Computed values

Compound  Case  Functional  Result
I-Cu₂WS₄  two-dimensional crystal, 1 layer thick  DFT-LDA  cleavage energy 0.33 J/m2
WRe₂S₃Se₃  two-dimensional crystal  GGA-PBEsol  mean distance to the nearest neighbour 2.415 Å; height between the outermost atoms 3.440 Å; lattice constant a 3.097 Å; lattice constant b 17.30 Å; mean distance from Re to its 6 nearest neighbours 2.452 Å